BeCu2Se4Si in I-42m | SCAN | enthalpy of formation: -0.45 eV atom⁻¹
HfZn5 in Cmmm | HSE06 | enthalpy of formation: -0.11 eV atom⁻¹
GaHf2P in Cmcm | PET-OMat-S (machine-learned potential) | enthalpy of formation: -0.89 eV atom⁻¹
Lu4S4SeTe in C2/m | MACE-MPA-0+D3(BJ) (machine-learned potential) | enthalpy of formation: -1.99 eV atom⁻¹
AuPd2V in Fmmm | BLYP (remark: doubtful: it includes the strain energy of another functional's geometry) | enthalpy of formation: -0.10 eV atom⁻¹
B2Ta in I41/amd | MACE-MPA-0 (machine-learned potential) | enthalpy of formation: -0.71 eV atom⁻¹; vs lab value: B2Ta (hexagonal, P6/mmm): formation enthalpy = -52 kcal/mol
YScO2H2 in P-4m2 | PBEsol | enthalpy of formation: -2.29 eV atom⁻¹
NbNiTa in Cmmm | rVV10 | enthalpy of formation: -0.10 eV atom⁻¹
SnV in I4/mmm | PBEsol | enthalpy of formation: -0.08 eV atom⁻¹
CGaTi2 in R3m | PET-MAD-S 1.6 (machine-learned potential) | enthalpy of formation: -0.86 eV atom⁻¹
In2RhZn in P4/mmm | vdW-DF3-opt1 | enthalpy of formation: -0.08 eV atom⁻¹
Cl2FTb in C2/c | PBEsol | enthalpy of formation: -2.89 eV atom⁻¹
TiSi4C5 in P3m1 | LDA | enthalpy of formation: -0.18 eV atom⁻¹
AsInO4 in Cmcm | PBEsol+D3 (remark: doubtful: it includes the strain energy of another functional's geometry) | enthalpy of formation: -1.45 eV atom⁻¹; vs lab value: AsInO4 (phase not stated): formation enthalpy = -233.8 kcal/mol (298 K)
Hg2Mg2STe3 in Pmm2 | r2SCAN | enthalpy of formation: -0.68 eV atom⁻¹
BaLu4O8Pb in Amm2 | r2SCAN | enthalpy of formation: -3.27 eV atom⁻¹